At the DFT-r2SCAN level, the copper molybdenum oxide Cu2Mo4O13 (P-1, triclinic) shows a calculated density of 4.26 g/cc, an energy above the convex hull of competing phases of 38 meV atom⁻¹ and an E_coh per atom of 5.33 eV per atom. At the DFT-r2SCAN level, the (0 0 1) facet of scandium hafnium nitride ScHf4N5 (I4/m, tetragonal) shows a surface formation energy of 1.7 J/m². According to DFT-r2SCAN, the (2 1 0) facet of TmIrGa intermetallic (Pnma, orthorhombic) (remark: on (210), nearest to Ir) has an energy of dissociatively adsorbed CH4 with adjacent fragments, using the r²SCAN functional of 0.04 eV. At the DFT-r2SCAN level, La2Zr2O7 (Fd-3m) shows a bulk modulus B_0 of 170 GPa. Experiment gives it a bulk modulus of 171 GPa (pyrochlore, 298 K, value for fully dense material, ultrasonic pulse-echo). At the DFT-r2SCAN level, the lanthanum gold aluminum iodide La16Au24Al7I (Cm, monoclinic) shows an average volume per atom of 24 Å³/atom. According to DFT-r2SCAN, the gold gallium germanide Au4Ga2Ge7 (Amm2, orthorhombic) has a total magnetic moment per atom of 0.0 Bohr magnetons per atom. At the DFT-r2SCAN level, Sc6Co2Ga intermetallic (Immm, orthorhombic) shows an average volume per atom of 19 Å³/atom. According to r²SCAN+rVV10, Cu2 Se4 Si1 Tl1 (I-42m, tetragonal) (remark: metallic, and in good metals electrons carry most of the heat) has a Debye sound velocity of 1.66 km s⁻¹, a max. P-wave velocity V_P over all directions of 3.82 km s⁻¹, a minimum sound velocity over all directions of 0.98 km s⁻¹, an acoustic impedance Z (polycrystal) of 20.2 MRayl and a minimum lattice thermal conductivity at 300 K (Cahill model) of 0.42 W/(m K). According to r²SCANh, Bi1 I1 O5 Te2 (Amm2, orthorhombic) has a formation energy of -1.0 eV per atom. At the DFT-r2SCAN level, zircon-type LuAsO4 shows a calculated density of 6.91 g/cc, an energy above the convex hull of competing phases of -207 meV atom⁻¹ and an E_coh per atom of 5.67 eV per atom. According to r²SCAN+U, pre-perovskite PbTiO3 (I4/m, tetragonal) has a formation energy of -2.5 eV per atom. As measured, PbTiO3 (macedonite, P4mm) has a formation enthalpy of -1198.7 kJ/mol, or -2.4847 eV/atom (298.15 K). At the optB86b-vdW level, Se3 Si2 (R-3, rhombohedral) shows a calculated density of 3.71 g/cc and an energy above the convex hull of competing phases of 10 meV atom⁻¹.